Calculated properties

Q: What does DFT (r2SCAN) give for a P vacancy near the interface of HfO<sub>2</sub> on InP(001) with In surface termination (4.9 Å into the InP from interface 2, the lower cation-terminated (001) face of InP against HfO2, at a site bonded to 4 In) (remark: one site in one model; the same calculation in HSE06 missed its lab check)?
A: The Fermi level position above the InP VBM where the stable charge state changes between +1 and -1 is 0.58 eV.

Task: estimate the TASK result for interstitial H near the Al<sub>2</sub>O<sub>3</sub>–InP(001) interface (In-terminated InP) (0.7 Å into the amorphous Al2O3 from interface 2, the lower cation-terminated (001) face of InP against Al2O3, bonded to 1 O at charge +1, bonded to 1 In at charge -1) (remark: one site in one model; one charge is only metastable; includes a wider rearrangement of the stack; the H stays a proton, with its electrons on the stack's own atoms; its depth differs with its charge; the same calculation in HSE06 missed its lab check).
Answer: Fermi level position above the InP VBM where the stable charge state changes between +1 and 0 2.07 eV